| compound | symmetry | case | theory | small-strain Young's modulus [GPa] |
|---|---|---|---|---|
| Rh2Si | Pnma | Co2Si-type structure, axes b < a < c, in tension along [010], other stresses relaxed | r2SCAN meta-GGA | 220 |
| HfS2 | P-3m1 | 1T polytype, in tension along [2-1-10], other stresses relaxed | r2SCAN+rVV10 | 146 |
| vanadium disilicide (VSi$_{2}$) | P6$_{2}$22, #180 | C40 structure, uniaxial tension along [10-10], all other stress components relaxed | r2SCAN meta-GGA | 380 |
| tantalum trialuminide (TaAl$_{3}$) | I4/mmm, #139 | D0₂₂, [110] uniaxial compression, all other stress components zero | r2SCAN meta-GGA | 322 |
| silica (SiO$_{2}$) | P4$_{1}$2$_{1}$2, #92 | low cristobalite, [001] uniaxial tensile loading, transverse and shear stresses relaxed | r2SCAN meta-GGA | 49 |
| aluminum phosphide (AlP) | F-43m, #216 | tensile axis ∥ [111], all other σ$_{ij}$ = 0 | r2SCAN meta-GGA | 162 |